Simulation summary

[hybrid DFT (HSE06)] Ag2GaAl6 [C2/m], neutral N interstitial, 27-atom cell, from the pure elements (remark: doubtful: it includes the strain energy of another functional's geometry): defect formation enthalpy ΔHf = -0.26 eV
[hybrid DFT (HSE06)] (100) monoclinic ordered In0.4Al0.6P surface [C2], 17.8 Å thick layer: calculated band gap = 1.80 eV
[rVV10] Hf3VS8 [P2/m], neutral S vacancy (site 3 of 4), 24-atom cell: density of states within about 0.4 eV of the Fermi energy = 0.487 states/eV per atom, degree of spin polarisation around EF = 50.83 %, total spin magnetic moment of the cell = 3.562 μB, largest atomic spin magnetic moment = 1.242 μB
[AK13] Cs2MnSe2 [Ibam] (remark: not the ground state): largest atomic spin magnetic moment = 4.472 μB
[HSEsol] orthorhombic PdPt3Ge2 [Pmc2_1]: density of states within about 0.4 eV of the Fermi energy = 0.147 states/eV per atom
[r²SCAN+SOC] tetragonal Ta2NbAl2 [P4/mbm]: density of states within about 0.2 eV of the Fermi energy = 0.325 states/eV per atom
[MACE-MPA-0 (machine-learned potential)] rhombohedral Co3Sn2 [R-3m], neutral tin vacancy (6-fold site), cobalt-rich, 30 atoms/cell: defect formation enthalpy ΔHf = 1.88 eV
[r²SCAN+rVV10] anti-ThCr2Si2-type La2BiO2: density of states within about 0.4 eV of the Fermi energy = 0.154 states/eV per atom
[DFT (r2SCAN)] LaInZnTe3 [Cmcm], Al substituting for Zn, 1 in 6: a = 4.499 Å, b-axis lattice constant = 15.13 Å, c = 12.15 Å, mean distance between the dopant and its 4 nearest neighbours = 2.673 Å, relative variation of the volume per atom = 0.360 %
[MACE-MPA-0 (machine-learned potential)] SiGe [R3], Sb substituting for Ge (next to 2 Ge and 2 Si), 1 in 16: ΔE_sub = 0.09 eV
[OFR2] monoclinic ordered In0.5Al0.5Cl3 [C2] (remark: doubtful: it includes the strain energy of another functional's geometry): heat of formation = -1.48 eV/atom
[GAM] La2FeGe4 [Amm2], neutral Ge vacancy (site 4 of 4), 35-atom cell: density of states within about 0.4 eV of the Fermi energy = 0.699 states/eV per atom, degree of spin polarisation around EF = -19.72 %, total spin magnetic moment of the cell = 10.7 μB, largest atomic spin magnetic moment = 2.353 μB
[HISS] Pt4Cu5 [I4/mmm], (100) surface, 15.8 Å film (remark: doubtful: it includes the strain energy of another functional's geometry): E_surf = 1.83 J m-2
[HSE03] BeZnS2, (11-20) film, about 7 Å thick ({110} on the underlying cubic axes), with O for the outermost S: calculated lowest direct band-gap energy E_dir = 3.598 eV
[PET-OMAD-S (machine-learned potential)] cubic Pd2P [Fm-3m]: heat of formation = -0.48 eV/atom
[DFT-PBEsol] CuCo2O4 [Fd-3m], neutral Co vacancy, 28-atom cell, from the pure elements (remark: doubtful): defect formation enthalpy ΔHf = 2.99 eV
[DFT (r2SCAN)] (100) orthorhombic BeHgZn3Te5 surface [Imm2], 6.4 Å thick layer: E_surf = 0.31 J m-2
[DFT-PBEsol] (110) cubic ScZrRh2 surface [Fm-3m], 6.8 Å thick layer: E_surf = 1.70 J m-2
[DFT-PBEsol] (100) tetragonal Hf5C4N surface [I4/m], 10.9 Å thick layer: density of states within about 0.2 eV of the Fermi energy = 0.138 states/eV per atom
[DFT (r2SCAN)] (10-10) beta-HCoO2 surface, 4.9 Å thick layer: work function = 6.48 eV
[r²SCAN+SOC] ScHf3Zn8 [P3m1], neutral C interstitial, 36-atom cell, from the pure elements (remark: doubtful: it includes the strain energy of another functional's geometry): defect formation enthalpy ΔHf = 0.95 eV
[hybrid DFT (HSE06)] CsAuTe [Pmma], (001) surface, 7.3 Å film: ionization energy = 3.76 eV
[hybrid DFT (HSE06)] BaAg2Al2 [P4/nmm], (100) surface, 4.6 Å film: work function = 2.98 eV
[optB86b-vdW] monoclinic Pb6SnSSe6 [Cm], neutral lead vacancy (site 4 of 6), supercell of 42 atoms: calculated maximum gap around the Fermi energy = 0.397 eV, calculated E_LUMO − E_HOMO = 0.000 eV